[r2SCAN] zinc-blende AlP (F-43m), Pd on Al's site: distance from the Pd atom to its nearest neighbour, P (charge -1) = 2.36 Å, displacement of the Pd atom from the lattice site (charge -1) = 0.14 Å, distance from the Pd atom to its nearest neighbour, P (charge -2) = 2.37 Å, displacement of the Pd atom from the lattice site (charge -2) = 0.05 Å